Task: estimate the r2SCAN + one-dimensional multiphonon theory with HSE06 coupling result for Mn(Zn) in zincite (zinc oxide) (N↑ − N↓ equivalent to 3 μB at q = +2 and 4 μB at q = +1) (remark: one charge would lose its carrier to a band; from an extrapolated curve; other routes probably dominate; such values missed their lab check badly, and real capture can be far faster).
Answer: direct multiphonon capture cross-section at 300 K (electron capture at charge +2) 1.4e-18 cm²

Task: estimate the DD-r2SCAN + one-dimensional multiphonon theory with HSE06 coupling result for the Sn(Si)–Hᵢ pair in silicon-I (N↑ − N↓ equivalent to 1 μB at q = 0 and 0 μB at q = -1) (remark: one charge is never the lowest (negative U); other routes probably dominate; such values missed their lab check badly, and real capture can be far faster).
Answer: direct multiphonon capture cross-section at 300 K (electron capture at charge 0) 3.7e-21 cm²

Q: What does HSE06 + one-dimensional multiphonon theory give for Va(Ga) in zinc-blende gallium arsenide (space group F4̄3m, cubic) (N↑ − N↓ equivalent to 3 μB at q = 0 and 2 μB at q = -1) (remark: the spin is unsure; from an extrapolated curve; other routes probably dominate; such values missed their lab check badly, and real capture can be far faster)?
A: The direct multiphonon capture cross-section at 300 K (electron capture at charge 0) is 2.5e-24 cm², the direct multiphonon capture cross-section at 450 K (electron capture at charge 0) is 4.8e-22 cm² and the direct multiphonon capture coefficient at 300 K (electron capture at charge 0) is 1.2e-16 cm³/s.

Q: What does r2SCAN + one-dimensional multiphonon theory with HSE06 coupling give for interstitial Ni in 4H-SiC (space group P63mc) (net spin 2 μB at charge +2 and 1 μB at charge +1, in a metastable form at charge +1) (remark: such values missed their lab check badly, and real capture can be far faster)?
A: The direct multiphonon capture cross-section at 300 K (hole capture at charge +1) is 9.5e-18 cm².

Task: estimate the HSE06 + one-dimensional multiphonon theory result for Se(O) in α-alumina (N↑ − N↓ equivalent to 0 μB at q = +2 and 1 μB at q = +1) (remark: one charge is never the lowest (negative U); a lower electronic state was found; one vibration describes it poorly; such values missed their lab check badly, and real capture can be far faster).
Answer: direct multiphonon capture cross-section at 300 K (hole capture at charge +1) 7.1e-18 cm², direct multiphonon capture cross-section at 150 K (hole capture at charge +1) 1e-18 cm², direct multiphonon capture cross-section at 450 K (hole capture at charge +1) 1.6e-17 cm², direct multiphonon capture coefficient at 300 K (hole capture at charge +1) 5.7e-11 cm³/s and activation energy of the capture cross-section near 300 K (hole capture at charge +1) 0.06 eV

Task: estimate the HISS + one-dimensional multiphonon theory with HSE06 coupling result for Mg on Zn's site next to a vacancy of O in InGaZnO4 (space group P2/m) (with its cations ordered, on the O site with 3 In + 1 Zn neighbours at a mean 2.12 Å, net spin 1 μB at charge +1 and 0 μB at charge 0, in a metastable form at charge 0) (remark: one charge is never the lowest (negative U); the pair isn't bound at some charges; near or past the s-wave limit, so it only shows fast capture; such values missed their lab check badly, and real capture can be far faster).
Answer: direct multiphonon capture cross-section at 300 K (electron capture at charge +1) 2.8e-12 cm²

Q: What does HISS + one-dimensional multiphonon theory with HSE06 coupling give for S(O) in monoclinic hafnium oxide (O site with 3 Hf ligands, mean bond length 2.08 Å, net spin moment 0 μB when the charge is +8 and 1 μB when it is +7) (remark: it has rearranged away from the named sites; the same atoms are lower as another defect; one charge is never the lowest (negative U); an unsure charge correction; the carrier changes its orbital on the way; one vibration describes it poorly; from an extrapolated curve; near or past the s-wave limit, so it only shows fast capture; such values missed their lab check badly, and real capture can be far faster)?
A: The direct multiphonon capture cross-section at 300 K (electron capture at charge +8) is 4.8e-13 cm².

Q: What does HISS + one-dimensional multiphonon theory with HSE06 coupling give for Ni(In) in cubic indium oxide (In site with 6 O ligands, mean bond length 2.18 Å, net spin moment 0 μB when the charge is +1 and 1 μB when it is 0) (remark: a lower electronic state was found; from an extrapolated curve; other routes probably dominate; depends on where the coupling is taken; such values missed their lab check badly, and real capture can be far faster)?
A: The direct multiphonon capture cross-section at 300 K (electron capture at charge +1) is 2.3e-18 cm².

Q: What does r2SCAN + one-dimensional multiphonon theory with HSE06 coupling give for Va(N) in beta-silicon nitride (space group P6₃/m, hexagonal) (N site with 3 Si ligands, mean bond length 1.73 Å, net spin moment 0 μB when the charge is +1 and 1 μB when it is 0) (remark: the carrier changes its orbital on the way; from an extrapolated curve; other routes probably dominate; such values missed their lab check badly, and real capture can be far faster)?
A: The direct multiphonon capture cross-section at 300 K (electron capture at charge +1) is 4.3e-21 cm².

Q: What does HSE06 + one-dimensional multiphonon theory give for Ti(Ge) in diamond-cubic germanium (M_tot = 1 μ_B at q = -1, M_tot = 2 μ_B at q = -2, metastable state at q = -1) (remark: it has rearranged away from the named sites; a lower state was found; one charge would lose its carrier to a band; this level is far from its measurements; such values missed their lab check badly, and real capture can be far faster)?
A: The direct multiphonon capture cross-section at 300 K (electron capture at charge -1) is 1.1e-17 cm², the direct multiphonon capture cross-section at 150 K (electron capture at charge -1) is 1.3e-18 cm², the direct multiphonon capture cross-section at 450 K (electron capture at charge -1) is 2e-17 cm², the direct multiphonon capture coefficient at 300 K (electron capture at charge -1) is 2.7e-10 cm³/s and the activation energy of the capture cross-section near 300 K (electron capture at charge -1) is 0.05 eV.

Q: What does HISS + one-dimensional multiphonon theory with HSE06 coupling give for the S(O)–Va(O) pair in quartz (silica) (space group P3₂21, trigonal) (M_tot = 1 μ_B at q = +1, M_tot = 0 μ_B at q = 0, metastable state at q = 0) (remark: one charge is never the lowest (negative U); other routes probably dominate; such values missed their lab check badly, and real capture can be far faster)?
A: The direct multiphonon capture cross-section at 300 K (electron capture at charge +1) is 4.7e-17 cm².

Task: estimate the HSE06 + one-dimensional multiphonon theory result for Va(P) in zinc-blende indium phosphide (space group F4̄3m, cubic) (N↑ − N↓ equivalent to 0 μB at q = +3 and 1 μB at q = +2) (remark: one charge is never the lowest (negative U); from an extrapolated curve; other routes probably dominate; such values missed their lab check badly, and real capture can be far faster).
Answer: direct multiphonon capture cross-section at 300 K (electron capture at charge +3) 1e-14 cm², direct multiphonon capture cross-section at 150 K (electron capture at charge +3) 7.4e-16 cm², direct multiphonon capture cross-section at 450 K (electron capture at charge +3) 2.6e-14 cm², direct multiphonon capture coefficient at 300 K (electron capture at charge +3) 4.2e-07 cm³/s and activation energy of the capture cross-section near 300 K (electron capture at charge +3) 0.08 eV

Task: estimate the HSE06 + one-dimensional multiphonon theory result for the In(Ga)–Va(N) pair in wurtzite gallium nitride (N↑ − N↓ equivalent to 0 μB at q = +1 and 1 μB at q = 0) (remark: other routes probably dominate; such values missed their lab check badly, and real capture can be far faster).
Answer: direct multiphonon capture cross-section at 300 K (electron capture at charge +1) 3.2e-17 cm², direct multiphonon capture cross-section at 150 K (electron capture at charge +1) 9.8e-18 cm², direct multiphonon capture cross-section at 450 K (electron capture at charge +1) 4.7e-17 cm², direct multiphonon capture coefficient at 300 K (electron capture at charge +1) 8.3e-10 cm³/s and activation energy of the capture cross-section near 300 K (electron capture at charge +1) 0.03 eV

Task: estimate the r2SCAN + one-dimensional multiphonon theory with HSE06 coupling result for Ge(N) in 2H-aluminum nitride (N↑ − N↓ equivalent to 3 μB at q = +2 and 2 μB at q = +1) (remark: such values missed their lab check badly, and real capture can be far faster).
Answer: direct multiphonon capture cross-section at 300 K (hole capture at charge +1) 2e-20 cm²

Task: estimate the DD-r2SCAN + one-dimensional multiphonon theory with HSE06 coupling result for Wᵢ in zinc-blende Si₀.₅Ge₀.₅ (ordered alloy, total magnetic moment 1 μB for q = +1 and 0 μB for q = 0) (remark: from an extrapolated curve; other routes probably dominate; such values missed their lab check badly, and real capture can be far faster).
Answer: direct multiphonon capture cross-section at 300 K (hole capture at charge 0) 5e-16 cm²

Task: estimate the DD-r2SCAN + one-dimensional multiphonon theory with HSE06 coupling result for Hᵢ in Si₂N₂O (disilicon dinitride oxide) (space group Cmc2₁, orthorhombic) (N↑ − N↓ equivalent to 0 μB at q = +1 and 1 μB at q = 0) (remark: a lower electronic state was found; one charge is never the lowest (negative U); the carrier changes its orbital on the way; one vibration describes it poorly; from an extrapolated curve; other routes probably dominate; such values missed their lab check badly, and real capture can be far faster).
Answer: direct multiphonon capture cross-section at 300 K (electron capture at charge +1) 1.1e-14 cm²

Q: What does HSE06 + one-dimensional multiphonon theory give for C(O) in monoclinic gallium oxide (O site with 3 Ga ligands, mean bond length 1.87 Å, net spin moment 1 μB when the charge is +1 and 0 μB when it is 0) (remark: one charge is never the lowest (negative U); the host also self-traps holes; from an extrapolated curve; depends on where the coupling is taken; such values missed their lab check badly, and real capture can be far faster)?
A: The direct multiphonon capture cross-section at 300 K (hole capture at charge 0) is 1.2e-16 cm², the direct multiphonon capture cross-section at 150 K (hole capture at charge 0) is 1.1e-16 cm², the direct multiphonon capture cross-section at 450 K (hole capture at charge 0) is 1.6e-16 cm², the direct multiphonon capture coefficient at 300 K (hole capture at charge 0) is 7.4e-10 cm³/s and the activation energy of the capture cross-section near 300 K (hole capture at charge 0) is 0.01 eV.

Task: estimate the r2SCAN + one-dimensional multiphonon theory with HSE06 coupling result for Sn(Zn) in zinc-blende ZnS (space group F4̄3m, cubic) (N↑ − N↓ equivalent to 0 μB at q = +2 and 1 μB at q = +1) (remark: from an extrapolated curve; other routes probably dominate; such values missed their lab check badly, and real capture can be far faster).
Answer: direct multiphonon capture cross-section at 300 K (electron capture at charge +2) 4.9e-17 cm²

Q: What does DD-r2SCAN + one-dimensional multiphonon theory with HSE06 coupling give for Rh(Zr) in monoclinic zirconia (N↑ − N↓ equivalent to 1 μB at q = 0 and 0 μB at q = -1) (remark: the host also self-traps holes; from an extrapolated curve; other routes probably dominate; such values missed their lab check badly, and real capture can be far faster)?
A: The direct multiphonon capture cross-section at 300 K (hole capture at charge -1) is 6.6e-20 cm².